Formula; Symmetry; Case; Theory; Remark; Binding energy to the dislocation (positive if they attract, charge +1) [eV]
GaN; P6₃mc, No. 186; O substituting for N at an a-type threading edge dislocation (TED), Burgers vector 1/3⟨11-20⟩, line along [0001], glide plane (1-100), core structure: 8 ring, one defect per 10.4 Å of line; HSE06 on r2SCAN geometries; "the same calculation in r2SCAN missed its lab check in Si; the clean core has a lower form, which was corrected for"; 1.15
AlN; P6₃mc, No. 186; Na interstitial at the a+c mixed threading dislocation core, b = 1/3⟨11-23⟩, line direction [0001], slip plane (1-100), lowest-energy core found, one defect every 10.0 Å along the line; dielectric-dependent r2SCAN hybrid on r2SCAN geometries; "the same calculation in r2SCAN missed its lab check in Si; the core shifts or is rebuilt, so it depends on the defects' spacing; may not be converged with the cell's size"; 4.13